Compound & Symmetry & Functional & Remark & Enthalpy of mixing ΔH$_{mix}$ from the P63mc end members GaN and AlN [meV per atom] \\
\hline
ordered Al$_{0.75}$Ga$_{0.25}$N & P6$_{3}$mc, No. 186 & PBE+D3(BJ) & doubtful: it includes the strain energy of another functional's geometry & 1.319 \\
ordered Al$_{0.125}$Ga$_{0.875}$N & P3m1, No. 156 & PBE & - & 2.458 \\